First-principles data

- B2H6 on rutile-phase SnO2(110) bearing 4.7 singly coordinated OH and 4.7 bridging OH per nm², not dissociated, surface concentration 0.78E14 cm-2: HSE06-D3//r2SCAN+rVV10 (remark: not checked against measurements; depends on the slab's thickness) Ead (negative values indicate attraction to the surface) -0.33 eV
- elementary step HN(CH3)2* + * → N(CH3)2* + H* on Al3Ti(110) with Al termination: harmonic transition-state theory on RPBE//rev-vdW-DF2 log10 of the forward rate constant in s⁻¹ at 200 °C 2.0, log10 of the forward rate constant in s⁻¹ at 300 °C 4.0, log10 of the forward rate constant in s⁻¹ at 400 °C 5.4, log10 of the reverse rate constant in s⁻¹ at 300 °C, per site at unit coverages 4.4, log10 of the reaction probability per gas-surface collision at 300 °C -9.0